With r²SCAN, we obtain for AlPd5 (Pmmn) a volume of 14.6 Å³/atom.
With PET-OMat-S (machine-learned potential), we obtain for Rb2AgBr7 (I4/mmm) a volume of 38.3 Å³/atom.
With HSE12s, we obtain for Hf2NiSi2 (C2/m) a volume of 15.5 Å³/atom.
With PBEsol, we obtain for Cd2Mg5S7 (R3m) a volume of 23.2 Å³/atom.
Calculations on Pt3AgAu (Cm) (Cm order) with PET-MAD-S 1.6 (machine-learned potential) yield a volume of 16.1 Å³/atom.
With BEEF-vdW, we obtain for CCdSc2Sn (P4/mmm) a volume of 19.2 Å³/atom.
Calculations on Cu4GaY5 (P4/mmm) (uniaxial [001] strain of +2.4%) with r²SCAN yield a volume of 21.4 Å³/atom.
With PBEsol, we obtain for Ni3Si4 (C2/m) (biaxial ε_∥ = +1.2%, (010) plane) a volume of 12.6 Å³/atom.